Relaxed structures from a DFT study of Co(CH3NC(CH3)NCH2)(Me-amd) adsorbed on Co/Si-terminated CoSi2(110)

They can include metastable forms and reference structures, such as a clean host or a free molecule. Learned potentials proposed many of the starting structures, and made any amorphous part.

A slab (C8Co41H17N4Si80), relaxed in rev-vdW-DF2 with the first 72 atoms held:
150
Lattice="13.1029 0 0 -4.3676 12.3535 0 0 0 25" pbc="T T F"
Co 0 0 6
Co 6.551 0 6
Si 2.184 0.772 6
Si 8.735 0.772 6
Si 0 2.316 6
Si 6.551 2.316 6
Co 2.184 3.088 6
Co 8.735 3.088 6
Si 4.368 3.861 6
Si 10.919 3.861 6
Si 2.184 5.405 6
Si 8.735 5.405 6
Co -2.184 6.177 6
Co 4.368 6.177 6
Si 0 6.949 6
Si 6.551 6.949 6
Si -2.184 8.493 6
Si 4.368 8.493 6
Co 0 9.265 6
Co 6.552 9.265 6
Si 2.184 10.037 6
Si 8.735 10.037 6
Si 0 11.581 6
Si 6.551 11.581 6
Co 3.276 0 7.891
Co 9.827 0 7.891
Si 5.46 0.772 7.891
Si 12.011 0.772 7.891
Si 3.276 2.316 7.891
Si 9.827 2.316 7.891
Co -1.092 3.088 7.891
Co 5.459 3.088 7.891
Si 1.092 3.861 7.891
Si 7.643 3.861 7.891
Si -1.092 5.405 7.891
Si 5.46 5.405 7.891
Co 1.092 6.177 7.891
Co 7.643 6.177 7.891
Si 3.276 6.949 7.891
Si 9.827 6.949 7.891
Si 1.092 8.493 7.891
Si 7.643 8.493 7.891
Co -3.276 9.265 7.891
Co 3.276 9.265 7.891
Si -1.092 10.037 7.891
Si 5.46 10.037 7.891
Si -3.276 11.581 7.891
Si 3.276 11.581 7.891
Co 0 0 9.783
Co 6.551 0 9.783
Si 2.184 0.772 9.783
Si 8.735 0.772 9.783
Si 0 2.316 9.783
Si 6.551 2.316 9.783
Co 2.184 3.088 9.783
Co 8.735 3.088 9.783
Si 4.368 3.861 9.783
Si 10.919 3.861 9.783
Si 2.184 5.405 9.783
Si 8.735 5.405 9.783
Co -2.184 6.177 9.783
Co 4.368 6.177 9.783
Si 0 6.949 9.783
Si 6.551 6.949 9.783
Si -2.184 8.493 9.783
Si 4.368 8.493 9.783
Co 0 9.265 9.783
Co 6.552 9.265 9.783
Si 2.184 10.037 9.783
Si 8.735 10.037 9.783
Si 0 11.581 9.783
Si 6.551 11.581 9.783
Si 11.971 0.824 11.577
Si 5.543 5.467 11.641
Co 1.13 6.12 11.617
Co 7.721 6.168 11.595
Si 3.264 6.995 11.635
Co 3.222 9.297 11.608
Co 9.75 9.277 11.613
Si 5.47 0.762 11.733
Si 3.284 2.3 11.698
Si 9.845 2.305 11.652
Co -1.074 3.121 11.673
Si 7.691 3.866 11.708
Si -1.064 5.445 11.707
Si 9.879 6.972 11.715
Si 1.062 8.44 11.659
Si 7.583 8.47 11.705
Si -1.175 9.974 11.669
Si 5.406 10.001 11.685
Si -3.35 11.581 11.708
Si 3.229 11.608 11.746
Co -1.12 12.333 11.743
Co 5.458 12.334 11.655
Co 5.46 3.1 11.784
Si 1.164 3.821 11.761
Co 12.802 0.011 13.436
Co 4.527 6.549 13.441
Si 0.042 11.38 13.401
Co 8.892 3.102 13.504
Si 4.411 4.239 13.457
Co -0.154 9.012 13.508
Si 2.027 9.895 13.545
Si 8.534 9.988 13.533
Si 1.946 0.716 13.551
Si 8.741 0.79 13.562
Si 0.068 2.334 13.587
Si 6.66 2.322 13.585
Si 11.028 4.008 13.595
Si 8.85 5.449 13.561
Si 2.313 5.511 13.564
Co -2.031 6.368 13.599
Si 6.809 6.807 13.604
Si -2.455 8.648 13.642
Co 6.315 9.042 13.578
Si 6.357 11.376 13.642
Co 2.353 3.052 13.655
Si 0.241 6.763 13.65
Si 4.068 8.74 13.738
Co 2.151 12.267 13.676
N -0.471 11.949 15.069
Co 4.95 1.25 15.216
H -2.409 11.109 15.151
C -1.919 12.098 15.18
N 3.653 2.7 15.293
N 6.007 2.834 15.287
C 4.788 3.699 15.256
N 1.727 12.083 15.66
H 2.154 0.254 16.105
H 5.635 5.473 16.123
C 0.446 11.891 16.126
H 7.798 2.29 16.239
H 3.872 5.412 16.196
H 3.737 12.347 16.201
H 7.432 4.025 16.326
C 4.78 4.802 16.295
H 1.976 2.09 16.437
C 6.987 3.018 16.372
C 2.818 2.785 16.514
H 2.382 3.792 16.618
C 2.815 11.941 16.632
H 2.987 10.869 16.83
H 4.833 4.42 17.328
H 3.391 2.552 17.43
H 6.525 2.862 17.359
H 0.302 10.31 17.544
C 0.068 11.388 17.479
H 6.965 0.1 17.582
H -1.01 11.508 17.644
H 0.61 11.904 18.28

A slab (C8Co41H17N4Si80), relaxed in rev-vdW-DF2 with the first 72 atoms held:
150
Lattice="13.1029 0 0 -4.3676 12.3535 0 0 0 25" pbc="T T F"
Co 0 0 6
Co 6.551 0 6
Si 2.184 0.772 6
Si 8.735 0.772 6
Si 0 2.316 6
Si 6.551 2.316 6
Co 2.184 3.088 6
Co 8.735 3.088 6
Si 4.368 3.861 6
Si 10.919 3.861 6
Si 2.184 5.405 6
Si 8.735 5.405 6
Co -2.184 6.177 6
Co 4.368 6.177 6
Si 0 6.949 6
Si 6.551 6.949 6
Si -2.184 8.493 6
Si 4.368 8.493 6
Co 0 9.265 6
Co 6.552 9.265 6
Si 2.184 10.037 6
Si 8.735 10.037 6
Si 0 11.581 6
Si 6.551 11.581 6
Co 3.276 0 7.891
Co 9.827 0 7.891
Si 5.46 0.772 7.891
Si 12.011 0.772 7.891
Si 3.276 2.316 7.891
Si 9.827 2.316 7.891
Co -1.092 3.088 7.891
Co 5.459 3.088 7.891
Si 1.092 3.861 7.891
Si 7.643 3.861 7.891
Si -1.092 5.405 7.891
Si 5.46 5.405 7.891
Co 1.092 6.177 7.891
Co 7.643 6.177 7.891
Si 3.276 6.949 7.891
Si 9.827 6.949 7.891
Si 1.092 8.493 7.891
Si 7.643 8.493 7.891
Co -3.276 9.265 7.891
Co 3.276 9.265 7.891
Si -1.092 10.037 7.891
Si 5.46 10.037 7.891
Si -3.276 11.581 7.891
Si 3.276 11.581 7.891
Co 0 0 9.783
Co 6.551 0 9.783
Si 2.184 0.772 9.783
Si 8.735 0.772 9.783
Si 0 2.316 9.783
Si 6.551 2.316 9.783
Co 2.184 3.088 9.783
Co 8.735 3.088 9.783
Si 4.368 3.861 9.783
Si 10.919 3.861 9.783
Si 2.184 5.405 9.783
Si 8.735 5.405 9.783
Co -2.184 6.177 9.783
Co 4.368 6.177 9.783
Si 0 6.949 9.783
Si 6.551 6.949 9.783
Si -2.184 8.493 9.783
Si 4.368 8.493 9.783
Co 0 9.265 9.783
Co 6.552 9.265 9.783
Si 2.184 10.037 9.783
Si 8.735 10.037 9.783
Si 0 11.581 9.783
Si 6.551 11.581 9.783
Co 3.321 -0.001 11.605
Co 5.426 3.081 11.63
Co 11.986 3.11 11.597
Co 1.082 6.144 11.626
Co 3.246 9.265 11.626
Si 5.386 10.054 11.563
Si 5.497 0.759 11.722
Si 12.021 0.812 11.664
Si 3.245 2.302 11.701
Si 9.81 2.303 11.673
Si 1.076 3.827 11.696
Si 7.603 3.852 11.675
Si -1.121 5.422 11.733
Si 5.43 5.394 11.698
Si 3.258 6.947 11.671
Si 9.848 6.946 11.716
Si 1.086 8.464 11.665
Si 7.636 8.544 11.741
Co -3.281 9.29 11.744
Si -1.056 10.057 11.691
Si -3.237 11.626 11.71
Si 3.271 11.599 11.709
Co 5.489 12.328 11.661
Co 7.612 6.219 11.782
Si 8.818 5.329 13.448
Si -2.083 8.413 13.432
Co 6.42 9.517 13.409
Co 0.141 0.329 13.522
Si 6.494 2.344 13.547
Co 8.698 3.044 13.514
Si 4.272 3.817 13.535
Si 10.887 3.787 13.535
Co 4.279 6.146 13.514
Co 0.06 9.227 13.527
Si 8.65 10.289 13.525
Co 6.591 0.005 13.598
Si 2.413 0.651 13.617
Si 8.792 0.737 13.561
Co 2.051 2.93 13.585
Si 2.116 5.295 13.572
Si 0.09 6.916 13.565
Si 6.413 7.151 13.583
Si 4.316 8.487 13.573
Si 2.235 10.036 13.564
Si 0.018 11.554 13.563
Si -0.205 2.555 13.674
Co -2.123 6.115 13.704
Si 6.694 11.836 13.668
N 10.068 8.485 15.057
C 9.457 9.807 15.238
Co 9.063 6.732 15.322
N 7.077 7.111 15.424
H -2.859 10.552 15.456
N -2.157 6.502 15.67
H 6.738 9.184 15.676
H 8.953 3.474 16.075
C 6.92 5.883 16.15
C -2.502 7.753 16.125
H 8.728 9.816 16.061
H -1.601 4.557 16.205
N 8.102 5.367 16.237
H 4.787 5.899 16.227
C 6.578 8.245 16.234
H 5.493 8.159 16.416
H 5.514 4.32 16.579
C -1.529 5.574 16.61
C 5.633 5.403 16.726
H -0.459 5.822 16.707
C 8.416 4.085 16.825
H 7.514 3.543 17.139
H 7.117 8.284 17.195
H -1.064 8.831 17.257
C -2.069 8.389 17.4
H 11.098 5.612 17.604
H 9.08 4.228 17.69
H -2.751 9.201 17.68
H 5.581 5.617 17.808
H -2.014 7.671 18.226

A slab (C8Co41H17N4Si80), relaxed in rev-vdW-DF2 with the first 72 atoms held:
150
Lattice="13.1029 0 0 -4.3676 12.3535 0 0 0 25" pbc="T T F"
Co 0 0 6
Co 6.551 0 6
Si 2.184 0.772 6
Si 8.735 0.772 6
Si 0 2.316 6
Si 6.551 2.316 6
Co 2.184 3.088 6
Co 8.735 3.088 6
Si 4.368 3.861 6
Si 10.919 3.861 6
Si 2.184 5.405 6
Si 8.735 5.405 6
Co -2.184 6.177 6
Co 4.368 6.177 6
Si 0 6.949 6
Si 6.551 6.949 6
Si -2.184 8.493 6
Si 4.368 8.493 6
Co 0 9.265 6
Co 6.552 9.265 6
Si 2.184 10.037 6
Si 8.735 10.037 6
Si 0 11.581 6
Si 6.551 11.581 6
Co 3.276 0 7.891
Co 9.827 0 7.891
Si 5.46 0.772 7.891
Si 12.011 0.772 7.891
Si 3.276 2.316 7.891
Si 9.827 2.316 7.891
Co -1.092 3.088 7.891
Co 5.459 3.088 7.891
Si 1.092 3.861 7.891
Si 7.643 3.861 7.891
Si -1.092 5.405 7.891
Si 5.46 5.405 7.891
Co 1.092 6.177 7.891
Co 7.643 6.177 7.891
Si 3.276 6.949 7.891
Si 9.827 6.949 7.891
Si 1.092 8.493 7.891
Si 7.643 8.493 7.891
Co -3.276 9.265 7.891
Co 3.276 9.265 7.891
Si -1.092 10.037 7.891
Si 5.46 10.037 7.891
Si -3.276 11.581 7.891
Si 3.276 11.581 7.891
Co 0 0 9.783
Co 6.551 0 9.783
Si 2.184 0.772 9.783
Si 8.735 0.772 9.783
Si 0 2.316 9.783
Si 6.551 2.316 9.783
Co 2.184 3.088 9.783
Co 8.735 3.088 9.783
Si 4.368 3.861 9.783
Si 10.919 3.861 9.783
Si 2.184 5.405 9.783
Si 8.735 5.405 9.783
Co -2.184 6.177 9.783
Co 4.368 6.177 9.783
Si 0 6.949 9.783
Si 6.551 6.949 9.783
Si -2.184 8.493 9.783
Si 4.368 8.493 9.783
Co 0 9.265 9.783
Co 6.552 9.265 9.783
Si 2.184 10.037 9.783
Si 8.735 10.037 9.783
Si 0 11.581 9.783
Si 6.551 11.581 9.783
Co 5.446 3.103 11.625
Co 12.003 3.088 11.642
Si -1.059 5.393 11.639
Co 1.108 6.177 11.615
Co 3.29 9.269 11.627
Co 9.812 9.27 11.64
Co -1.085 12.35 11.633
Co 5.468 12.328 11.616
Si 5.477 0.781 11.709
Si 12.025 0.763 11.691
Si 3.254 2.315 11.687
Si 9.828 2.295 11.671
Si 1.097 3.846 11.692
Si 7.639 3.843 11.714
Si 5.407 5.402 11.724
Si 3.292 6.928 11.712
Si 9.854 6.946 11.713
Si 1.091 8.505 11.698
Si 7.618 8.534 11.748
Si -1.083 10.03 11.7
Si 5.499 10.016 11.736
Si -3.281 11.596 11.693
Si 3.265 11.597 11.704
Co 7.652 6.185 11.755
Si 6.442 6.929 13.44
Si 2.188 0.755 13.533
Si -0.019 2.313 13.534
Co 8.749 2.992 13.523
Si 4.354 3.801 13.527
Si 8.9 5.328 13.545
Si 2.109 5.39 13.532
Co -2.023 6.164 13.489
Si -2.142 8.487 13.514
Si 4.277 8.54 13.521
Si 8.754 10.039 13.522
Si 2.213 10.053 13.548
Si -0.022 11.622 13.545
Si 6.538 11.639 13.537
Co 6.555 0.013 13.588
Si 8.775 0.694 13.56
Si 6.509 2.364 13.579
Co 2.167 3.077 13.565
Si 10.928 3.837 13.594
Si 0.108 6.98 13.572
Co 0.036 9.301 13.574
Co 8.734 12.347 13.572
Co 4.289 6.201 13.701
Co 6.504 9.307 13.753
N 6.881 6.231 15.142
C 8.323 6.057 15.277
H 8.826 7.029 15.404
Co 5.503 7.726 15.502
N 4.667 5.955 15.635
N 6.467 9.368 15.829
H 8.594 5.398 16.113
C 5.964 5.815 16.075
H 2.672 6.141 16.223
H 8.491 8.889 16.164
H 2.367 8.608 16.298
N 4.411 9.014 16.442
C 5.347 9.916 16.475
H 8.079 10.573 16.502
H 5.994 11.945 16.544
H 3.396 4.557 16.569
C 3.584 5.644 16.572
C 7.712 9.534 16.586
H 6.714 4.072 17.031
C 3.068 9.134 16.962
H 2.749 10.185 17.027
C 5.322 11.27 17.095
H 4.309 11.694 17.065
C 6.387 5.091 17.311
H 3.81 5.982 17.595
H 7.571 9.282 17.653
H 7.227 5.597 17.802
H 5.564 4.997 18.024
H 3.01 8.679 17.966
H 5.65 11.233 18.148

A slab (C8Co41H17N4Si80), relaxed in rev-vdW-DF2 with the first 72 atoms held:
150
Lattice="13.1029 0 0 -4.3676 12.3535 0 0 0 25" pbc="T T F"
Co 0 0 6
Co 6.551 0 6
Si 2.184 0.772 6
Si 8.735 0.772 6
Si 0 2.316 6
Si 6.551 2.316 6
Co 2.184 3.088 6
Co 8.735 3.088 6
Si 4.368 3.861 6
Si 10.919 3.861 6
Si 2.184 5.405 6
Si 8.735 5.405 6
Co -2.184 6.177 6
Co 4.368 6.177 6
Si 0 6.949 6
Si 6.551 6.949 6
Si -2.184 8.493 6
Si 4.368 8.493 6
Co 0 9.265 6
Co 6.552 9.265 6
Si 2.184 10.037 6
Si 8.735 10.037 6
Si 0 11.581 6
Si 6.551 11.581 6
Co 3.276 0 7.891
Co 9.827 0 7.891
Si 5.46 0.772 7.891
Si 12.011 0.772 7.891
Si 3.276 2.316 7.891
Si 9.827 2.316 7.891
Co -1.092 3.088 7.891
Co 5.459 3.088 7.891
Si 1.092 3.861 7.891
Si 7.643 3.861 7.891
Si -1.092 5.405 7.891
Si 5.46 5.405 7.891
Co 1.092 6.177 7.891
Co 7.643 6.177 7.891
Si 3.276 6.949 7.891
Si 9.827 6.949 7.891
Si 1.092 8.493 7.891
Si 7.643 8.493 7.891
Co -3.276 9.265 7.891
Co 3.276 9.265 7.891
Si -1.092 10.037 7.891
Si 5.46 10.037 7.891
Si -3.276 11.581 7.891
Si 3.276 11.581 7.891
Co 0 0 9.783
Co 6.551 0 9.783
Si 2.184 0.772 9.783
Si 8.735 0.772 9.783
Si 0 2.316 9.783
Si 6.551 2.316 9.783
Co 2.184 3.088 9.783
Co 8.735 3.088 9.783
Si 4.368 3.861 9.783
Si 10.919 3.861 9.783
Si 2.184 5.405 9.783
Si 8.735 5.405 9.783
Co -2.184 6.177 9.783
Co 4.368 6.177 9.783
Si 0 6.949 9.783
Si 6.551 6.949 9.783
Si -2.184 8.493 9.783
Si 4.368 8.493 9.783
Co 0 9.265 9.783
Co 6.552 9.265 9.783
Si 2.184 10.037 9.783
Si 8.735 10.037 9.783
Si 0 11.581 9.783
Si 6.551 11.581 9.783
Si 3.307 2.253 11.573
Co 5.41 3.128 11.639
Co 7.684 6.153 11.6
Co 9.8 9.238 11.63
Co 3.262 9.33 11.606
Co -1.066 12.318 11.63
Co 5.484 12.299 11.61
Si 12.017 0.725 11.705
Si 5.484 0.804 11.7
Si 9.815 2.248 11.672
Si 7.61 3.837 11.65
Si 1.102 3.878 11.723
Si -1.11 5.407 11.726
Si 5.493 5.442 11.663
Co 1.111 6.196 11.743
Si 9.859 6.911 11.739
Si 3.306 7.023 11.706
Si 7.62 8.454 11.701
Si 1.106 8.55 11.69
Si -1.122 10.021 11.654
Si 5.473 9.992 11.714
Si -3.259 11.561 11.669
Si 3.266 11.633 11.715
Co 12.006 3.075 11.824
Co 2.433 3.084 13.388
Si -0.13 7.052 13.42
Si 0.209 2.241 13.518
Co 8.551 2.891 13.476
Si 8.683 5.262 13.507
Si 2.443 5.464 13.525
Co 4.643 6.46 13.517
Co -0.039 9.36 13.511
Co 8.764 12.255 13.525
Co 6.627 0.18 13.599
Si 8.904 0.594 13.592
Si 2.211 0.742 13.551
Si 6.303 2.462 13.648
Si 10.743 3.765 13.578
Si -2.215 8.543 13.56
Si 4.173 8.707 13.626
Co 6.454 9.059 13.594
Si 8.658 9.925 13.579
Si 2.169 10.133 13.565
Si 6.558 11.474 13.57
Si 0.066 11.686 13.577
Si 4.533 4.127 13.655
Co 10.847 6.154 13.688
Si 6.868 6.801 13.691
N 0.29 6.255 15.079
C 1.742 6.113 15.24
N 0.071 2.999 15.316
H 2.165 3.301 15.433
Co -0.94 4.726 15.371
H 2.189 7.107 15.418
N 10.88 3.225 15.455
H 8.835 3.671 15.694
N -1.877 6.379 15.683
C 1.343 2.898 16.059
C 12.048 2.928 16.14
H 2.002 5.456 16.083
C -0.59 6.508 16.147
H 9.199 6.249 16.19
H 1.585 1.848 16.284
C 9.656 3.222 16.276
H 9.376 2.186 16.514
C 10.126 6.664 16.605
H 9.996 7.756 16.68
H 1.296 3.494 16.983
H 11.709 1.145 17.23
H 9.793 3.802 17.202
H -0.119 8.25 17.263
C 12.023 2.185 17.44
C -0.153 7.155 17.415
H 10.305 6.246 17.61
H 0.857 6.824 17.689
H -0.094 2.15 17.91
H 11.315 2.619 18.154
H -0.836 6.941 18.245
